rhombohedral Sr2PbAl3Ge3H3 [R3] by PET-MAD-S 1.6 (machine-learned potential) → formation energy per atom -0.34 eV per atom
tetragonal ordered CuI0.5Cl0.5 [P-4m2] by GFN1-xTB (tight binding) → theoretical energy band gap 2.02 eV
rhombohedral ordered KCl0.6Br0.4(11-20) surface [R-3m], 9.0 Å thick by DFT-PBEsol → ionization energy 5.69 eV
SbInSeTe2, neutral Te vacancy (next to 3 Sb) in a sheet, 35-atom cell by hybrid DFT (HSE06) → theoretical largest eigenvalue gap in the neighborhood of the Fermi level 0.495 eV, theoretical energy of the lowest unoccupied state relative to the highest occupied state 0.495 eV
trigonal WSiC2 [P3m1], neutral C on the W site (C_W) (site 2 of 2), supercell size: 32 atoms by DFT-PBE → DOS within ~0.4 eV of E_F 0.307 states/eV per atom
tetragonal tungsten disilicide, Ni dopant on a Si site (Ni_Si), 5.56% Ni doping, -3.6% biaxial strain in the (001) plane by DFT-PBEsol → DOS within ~0.4 eV of E_F 0.290 states/eV per atom
tetragonal ordered Mg0.5Zn0.5F2 [I4_1md] by PBEsol+D3(BJ) (remark: doubtful: it includes the strain energy of another functional's geometry) → alloy formation enthalpy from the P42/mnm parent compounds MgF2 and ZnF2 1.994 meV/atom
orthorhombic ordered HgS0.2Te0.8 [Imm2], Bi dopant on a Te site (Bi_Te) (site 1 of 2), 25% Bi substitution by DFT-PBE → theoretical energy of the lowest unoccupied state relative to the highest occupied state 0.000 eV